{"formula": "beta-Si₃N₄", "sg": "P6₃/m", "case": "(O_{N} + Ge_{Si}) complex, charge 0, spin 1/2, on the N site with 3 Si at a mean 1.73 Å, about Cs symmetry, nucleus: N with 3 Si at 1.74 Å, 3.76 Å from the atom with the most spin", "xc": "DD-PBE0 on HSE06 geometries", "remark": "this charge is never the stable one", "a_iso(¹⁴N) [MHz]": 1.34, "¹⁴N anisotropic hyperfine constant b (A∥ = a + 2b) [MHz]": 0.71, "quadrupolar coupling constant C_Q for nitrogen-14 [MHz]": -2.39, "net unpaired spin inside the atomic Voronoi polyhedron [electrons]": 0.021}